Calculated properties

Measurements on Ba0.5Sr0.5TiO3 (alloy, Pm-3m) find an optical gap of 3.96 eV (film). We ran DFT (PBE) on orthorhombic BST50 [Amm2] (uniaxial strain ε = +0.5% along [100]) and found that its calculated band gap is 1.98 eV.
We ran GFN1-xTB (tight binding) on tetragonal Si2GeSn [P-4m2] (uniaxial strain ε = +0.8% along [110]) and found that its mean atomic volume is 25.0 Å3/atom.